First-principles data

Within DFT-PBE, W2MoTeO12 [P1] is found to have a ΔH$_f$ of -1.73 eV atom⁻¹.
Hf substituting for Zr in ZrTiC2 [R-3m] (1 in 7) was studied in PET-MAD-S 1.6 (machine-learned potential), where its substitution energy equals -0.26 eV.